crystal & case & functional & result \\
\hline
Ir(EtCp)(chd) adsorbed on Ir(111) precovered with 1.2 (EtCp) per nm² & 1.61 nm² cell, chd: 1,3-cyclohexadiene & rev-vdW-DF2 & shortest bond from adsorbate C to surface Ir 2.23 Å; shortest bond from adsorbate H to surface Ir 1.83 Å; longest C-C bond length within the adsorbate 1.54 Å; longest Ir-C bond length within the adsorbate 2.30 Å; C-H bond length within the adsorbate 1.23 Å \\
CH2NH adsorbed on Al/Ir-terminated IrAl(110) & - & rev-vdW-DF2 & shortest bond from adsorbate C to surface Ir 2.14 Å; shortest bond from adsorbate N to surface Al 1.92 Å; shortest bond from adsorbate N to surface Ir 2.18 Å; C-H bond length within the adsorbate 1.10 Å; C-N bond length within the adsorbate 1.47 Å; N-H bond length within the adsorbate 1.03 Å \\